DFT results

Within HSE06 hybrid DFT, N on the Ga site in wurtzite gallium(III) nitride (charge -2, spin 1, about C1 symmetry, nucleus: Ga with 4 N at 1.93 to 1.96 Å, 5.55 Å from the atom with the most spin) (remark: the state is in doubt; the ground state is unsure; the isotropic part lacks core polarization) is found to have a ⁶⁹Ga A-tensor eigenvalue of least magnitude of 7.29 MHz, a ⁶⁹Ga A-tensor eigenvalue of intermediate magnitude of 7.45 MHz and a largest-magnitude principal value of the ⁶⁹Ga hyperfine tensor of 9.03 MHz.